Computed values

[HSE06@PBE] ordered Mg0.25Cd0.25Zn0.5Te (space group Cm, monoclinic), +0.75% (001) biaxial strain: calculated energy band gap = 1.98 eV
[HSEsol] Zr2S3Se (space group P3m1): calculated energy band gap = 1.19 eV
[LDA] Cr2 O1 Se1 (space group P-4m2, tetragonal), ferromagnetically ordered: a = 3.206 Å, length of lattice vector c = 5.720 Å, crystal density = 5.619 g/cm³, mean nearest-neighbor separation = 2.039 Å
[PBEsol] Pt4Ni4Ge3Si5 (space group Pm), +2.4% uniaxial strain along [010]: maximum distance from Ni to its first-shell neighbors = 2.863 Å, average lateral strain = -0.938 %